* LiPdAu2O4 (No. 12): r²SCAN field gradient Vzz (Li) 0.06 ×10²¹ V/m², field gradient's asymmetry (Li) 0.02, quadrupole coupling size (Li) 0.058 MHz, highest NQR line (Li) 0.029 MHz